First-principles data

When a surface Ir atom (bonded to 9 Ir, and to Cl of the adsorbate; 0.1 Å above the adsorbate-free surface's top heavy atom; one of 2 alike) beside intact adsorbed TiCl4 on pristine iridium (111) substrate (at a coverage of 0.98/nm²) is calculated with r2SCAN ΔSCF on r2SCAN+rVV10 geometries (remark: its lab check passed, but had no case like this), the core-level Ir 4f7/2 binding energy (from the Fermi level, calibrated to one measured line) is 60.60 eV, the core-level Ir 4f7/2 binding-energy shift (relative to the substrate's own line) is -0.21 eV, the initial-state part of the Ir 4f7/2 shift (relative to the substrate's own line) is -0.25 eV and the final-state (screening) part of the Ir 4f7/2 shift (relative to the substrate's own line) is 0.04 eV.